DFT results

Q: What does DFT (PBEsol) give for the (110) surface plane of cobalt(II) pyrophosphate (Co2P2O7) (space group C2/m) (5.0 Å film) (remark: doubtful: the cell's symmetry or starting geometry may have kept it from a lower structure)?
A: The surface energy σ is 0.46 J/m².

Q: What does DFT (PBEsol) give for the (10-10) surface of CaPt2In (space group P63/mmc) (3.9 Å film)?
A: The surface energy σ is 1.36 J/m².

Q: What does DFT (PBEsol) give for the (001) surface plane of Rh2MoO6 (space group P4_2/mnm) (18.0 Å film)?
A: The surface energy σ is 1.57 J/m².

Task: estimate the SG4 result for the (110) surface plane of LaGa4Al (space group Cmcm) (8.6 Å film) (remark: doubtful: it includes the strain energy of another functional's geometry).
Answer: surface energy σ 0.86 J/m²

Task: estimate the hybrid DFT (HSE06) result for the (0001) surface of Rh3Ga2Al2 (space group R-3m) (6.7 Å film) (remark: doubtful: it includes the strain energy of another functional's geometry).
Answer: surface energy σ 1.30 J/m²

Task: estimate the PET-MAD-S 1.6 (machine-learned potential) result for the (001) surface plane of ZrVGe (space group I4/mmm) (14.4 Å film).
Answer: surface energy σ 1.72 J/m²

Task: estimate the DFT (LDA) result for the (100) surface plane of Ni2AuCu (space group I-4m2) (3.7 Å film) (remark: doubtful: it includes the strain energy of another functional's geometry).
Answer: surface energy σ 2.44 J/m²

Q: What does r²SCAN+rVV10 give for the (010) surface plane of Mn4GaAl5 (space group C2/m) (7.9 Å film)?
A: The surface energy σ is 1.76 J/m².

Task: estimate the DFT (PBEsol) result for the (11-20) surface plane of CsMnInCl6 (space group P312) (9.8 Å film).
Answer: surface energy σ 0.17 J/m²

Task: estimate the DFT (PBEsol) result for the (110) surface plane of molybdenum diarsenide (MoAs2) (space group C2/m) (9.1 Å film).
Answer: surface energy σ 1.30 J/m²

Q: What does r²SCAN+SOC give for the (100) surface of LaHf2Ir2 (space group I4/mmm) (4.5 Å film)?
A: The surface energy σ is 1.64 J/m².

Q: What does DFT (PBEsol) give for the (11-20) surface plane of rubidium hexafluorohafnate (Rb2HfF6) (space group P-3m1) (9.1 Å film)?
A: The surface energy σ is 0.27 J/m².

Task: estimate the DFT (r2SCAN) result for the (110) surface plane of TiTa2 (space group I4/mmm) (9.3 Å film).
Answer: surface energy σ 2.27 J/m²

Task: estimate the vdW-DF-cx result for the (010) surface plane of CaMnF6 (space group C2/m) (8.6 Å film) (remark: doubtful: it includes the strain energy of another functional's geometry).
Answer: surface energy σ 0.72 J/m²

Q: What does r²SCAN+rVV10 give for the (010) surface plane of FeTi2Si2 (space group C2/m) (5.6 Å film) (remark: doubtful: it includes the strain energy of another functional's geometry)?
A: The surface energy σ is 2.64 J/m².

Task: estimate the r²SCAN+SOC result for the (110) surface of La2ZnIn (space group P4/mmm) (5.3 Å film) (remark: doubtful: the cells may differ in a second way, such as a distortion that only some of them made, so their differences needn't come from the stated change).
Answer: surface energy σ 0.85 J/m²

Task: estimate the DFT (PBEsol) result for the (110) surface plane of TiNb2Ru3 (space group P4/mmm) (4.3 Å film).
Answer: surface energy σ 2.41 J/m²

Task: estimate the PET-OMat-S (machine-learned potential) result for the (11-20) surface plane of IrCo2Pt (space group R-3m) (13.2 Å film).
Answer: surface energy σ 2.37 J/m²

Task: estimate the DFT (PBEsol) result for the (100) surface plane of AgInGeO4 (space group I-4) (10.8 Å film).
Answer: surface energy σ 0.72 J/m²

Task: estimate the PET-OMat-S (machine-learned potential) result for the (10-11) surface plane of Fe2Sb3 (space group R-3c) (10.4 Å film).
Answer: surface energy σ 0.98 J/m²

Q: What does DFT (r2SCAN) give for the (110) surface of VW2Ge3Si3 (space group I4mm) (4.6 Å film)?
A: The surface energy σ is 1.87 J/m².

Q: What does hybrid DFT (HSE06) give for the (100) surface plane of lead(IV) sulfide (PbS2) (space group Pnnm) (10.8 Å film)?
A: The surface energy σ is 0.32 J/m².

Task: estimate the DFT (r2SCAN) result for the (11-20) surface of Ta2TiSiC4 (space group P3m1) (4.9 Å film).
Answer: surface energy σ 2.03 J/m²

Task: estimate the hybrid DFT (HSE06) result for the (110) surface plane of Hf3RuPd2 (space group P4/mmm) (6.8 Å film) (remark: doubtful: it includes the strain energy of another functional's geometry).
Answer: surface energy σ 1.70 J/m²

Q: What does PET-MAD-S 1.6 (machine-learned potential) give for the (110) surface of Al4Si (space group I4/m) (13.2 Å film)?
A: The surface energy σ is 0.99 J/m².

Q: What does EAM (force field) give for the (001) surface of WAg (space group Cmme) (9.3 Å film)?
A: The surface energy σ is 0.66 J/m².

Task: estimate the DFT (r2SCAN) result for the (100) surface plane of BeCd2SeTe2 (space group I-4m2) (4.2 Å film).
Answer: surface energy σ 0.27 J/m²

Q: What does MEAM (force field) give for the (10-11) surface plane of Pt4Cu (space group R-3m) (7.1 Å film)?
A: The surface energy σ is 1.99 J/m².

Q: What does HSE12 give for the (100) surface plane of YPd7Si2 (space group I4/mmm) (6.0 Å film) (remark: doubtful: it includes the strain energy of another functional's geometry)?
A: The surface energy σ is 1.47 J/m².

Q: What does DFT (PBEsol) give for the (10-10) surface plane of La3ZnAl3Si2 (space group P-62m) (18.7 Å film)?
A: The surface energy σ is 1.14 J/m².

Q: What does PET-OMat-S (machine-learned potential) give for the (110) surface plane of NbWMo3 (space group I4mm) (4.5 Å film)?
A: The surface energy σ is 2.67 J/m².

Task: estimate the vdW-DF3-opt2 result for the (010) surface plane of zinc metasilicate (ZnSiO3) (space group Pnc2) (14.4 Å film) (remark: doubtful: it includes the strain energy of another functional's geometry).
Answer: surface energy σ 1.11 J/m²